DFT results

formula  symmetry  system  functional  remark  result
AlSb₃Ti₅  Pnma  -  r2SCAN meta-GGA  -  crystallographic density Dx 6.20 g/cm3; formation energy ΔEcp relative to the most competing phases 33 meV atom⁻¹; cohesive energy per atom 4.38 eV per atom; DOS at the Fermi level 0.44 per eV per atom
AsInO₄  Cmcm  -  DD-r2SCANH with spin-orbit coupling  -  calculated electronic band gap 5.1 eV
B₂DyRu  Pnma  -  r2SCAN meta-GGA  -  atomic volume 12 Å^3/atom
(112) Os₁₀Sc₅Ta₃Zr₂ surface  I4/mmm  -  r2SCAN meta-GGA  -  work function φ 3.6 eV
Al3TaN4  P63/mmc  (10-11) surface  r2SCAN meta-GGA  may be polar  surface formation energy 2.5 J/m^2
Mg2CdS3  Cmc21  (010) surface  r2SCAN meta-GGA  -  surface formation energy 0.6 J/m^2
C₁₈CsMo₃O₆Ti₁₈  P-62m  -  r2SCAN meta-GGA  -  crystallographic density Dx 4.98 g/cm3; cohesive energy per atom 6.92 eV per atom; DOS at the Fermi level 0.201 per eV per atom
(010) fergusonite LaNbO₄ surface  -  against: InP  r2SCAN meta-GGA  -  semilocal IP 7.15 eV; electron affinity at the semilocal level 2.86 eV
Ruddlesden–Popper Cs2SnI2Cl2  I4/mmm  -  r2SCAN+rVV10  -  crystallographic density Dx 4.06 g/cm3; formation energy ΔEcp relative to the most competing phases -8 meV atom⁻¹; cohesive energy per atom 3.11 eV per atom
InVO4  Cmcm  (011) surface  r2SCAN+rVV10  -  ionization potential 7.9 eV
Zr2Co2Ga3Al7  Pmm2  (001) surface, slab: large  r2SCAN meta-GGA  -  DFT-r2SCAN adsorption energy of atomic hydrogen -0.61 eV; DFT-r2SCAN adsorption energy of atomic nitrogen -1.28 eV; r2SCAN adsorption energy of H relative to that of N 0.67 eV
N₄TiW₂  Pnnm  -  r2SCAN meta-GGA  -  formation energy per atom -1.0 eV per atom